Calculated properties

When RhNb2Zr2 in I4/mmm is calculated with r2SCAN meta-GGA, the average Zr Bader charge is 1.17 e, the average Nb Bader charge is -0.33 e and the average Rh Bader charge is -1.66 e.
When Zn5Cu4La2 in Fmmm is calculated with r2SCAN meta-GGA, the average La Bader charge is 1.44 e, the average Cu Bader charge is -0.47 e and the average Zn Bader charge is -0.20 e.
We ran r2SCAN meta-GGA on MoScB4 in Immm and found that its average Sc Bader charge is 1.57 e, its average Mo Bader charge is 0.97 e and its average B Bader charge is -0.64 e.
We ran r2SCAN meta-GGA on Al4Zn4Mg5 in I4/m and found that its average Mg Bader charge is 1.48 e, its average Zn Bader charge is -2.14 e and its average Al Bader charge is 0.29 e.
When Ba2InSnO6 in Fm-3m is calculated with r2SCAN meta-GGA, the average Ba Bader charge is 1.59 e, the average In Bader charge is 2.01 e, the average Sn Bader charge is 2.57 e and the average O Bader charge is -1.29 e.
When TaYbEu2O6 in C2/m is calculated with r2SCAN meta-GGA, the average Eu Bader charge is 1.71 e, the average Yb Bader charge is 1.93 e, the average Ta Bader charge is 2.98 e and the average O Bader charge is -1.39 e.
When CsK5O2I2 in Cmmm is calculated with r2SCAN+rVV10, the average Cs Bader charge is 0.73 e, the average K Bader charge is 0.79 e, the average O Bader charge is -1.52 e and the average I Bader charge is -0.82 e.
When Cu2Pt3 in P-3m1 is calculated with r2SCAN meta-GGA, the average Pt Bader charge is -0.24 e and the average Cu Bader charge is 0.35 e.
We ran r2SCAN+rVV10 on KNbO(SeO3)2 in Cmc21 and found that its average K Bader charge is 0.88 e, its average Nb Bader charge is 2.90 e, its average Se Bader charge is 2.14 e and its average O Bader charge is -1.15 e.
When Cu2NiBa8 in C2/m is calculated with r2SCAN+rVV10, the average Ba Bader charge is 0.52 e, the average Ni Bader charge is -1.62 e and the average Cu Bader charge is -1.27 e.
We ran r2SCAN meta-GGA on Ga8Rh3La3 in Immm and found that its average La Bader charge is 1.45 e, its average Rh Bader charge is -0.88 e and its average Ga Bader charge is -0.21 e.
We ran r2SCAN meta-GGA on CrGeON in Pmc2_1 and found that its average Cr Bader charge is 0.68 e, its average Ge Bader charge is 2.29 e, its average O Bader charge is -1.31 e and its average N Bader charge is -1.67 e.
We ran r2SCAN meta-GGA on K2AsF8 in C2/m and found that its average K Bader charge is 0.92 e, its average As Bader charge is 3.28 e and its average F Bader charge is -0.64 e.
When Sn2Ir2Ce in P4/nmm is calculated with r2SCAN meta-GGA, the average Ce Bader charge is 1.64 e, the average Ir Bader charge is -1.32 e and the average Sn Bader charge is 0.51 e.
We ran r2SCAN meta-GGA on PaNa5O5 in C2/m and found that its average Na Bader charge is 0.85 e, its average Pa Bader charge is 2.85 e and its average O Bader charge is -1.42 e.
When Cr2ScYO6 in R3 is calculated with r2SCAN+U, the average Y Bader charge is 2.23 e, the average Sc Bader charge is 2.10 e, the average Cr Bader charge is 1.86 e and the average O Bader charge is -1.34 e.
When Ca3AuSb2 in Pnma is calculated with r2SCAN+rVV10, the average Ca Bader charge is 1.38 e, the average Au Bader charge is -1.29 e and the average Sb Bader charge is -1.42 e.
We ran r2SCAN meta-GGA on Sn2YLa2 in P4/mbm and found that its average La Bader charge is 1.24 e, its average Y Bader charge is 0.96 e and its average Sn Bader charge is -1.72 e.
We ran r2SCAN+rVV10 on C14H8N2 in P2_1/c and found that its average C Bader charge is 0.15 e, its average H Bader charge is 0.06 e and its average N Bader charge is -1.30 e.
When Ni7P4 in P-6m2 is calculated with r2SCAN meta-GGA, the average Ni Bader charge is 0.24 e and the average P Bader charge is -0.42 e.
We ran r2SCAN meta-GGA on La2RhAuCd4 in Amm2 and found that its average La Bader charge is 1.44 e, its average Rh Bader charge is -1.00 e, its average Au Bader charge is -1.15 e and its average Cd Bader charge is -0.18 e.
We ran r2SCAN meta-GGA on Au2MgGe in P2_1/m and found that its average Mg Bader charge is 1.64 e, its average Au Bader charge is -0.95 e and its average Ge Bader charge is 0.26 e.
When PdCoHf2 in C2/m is calculated with r2SCAN meta-GGA, the average Hf Bader charge is 1.50 e, the average Co Bader charge is -1.56 e and the average Pd Bader charge is -1.43 e.
When titanium monoantimonide in Cmcm is calculated with r2SCAN meta-GGA, the average Ti Bader charge is 1.13 e and the average Sb Bader charge is -1.13 e.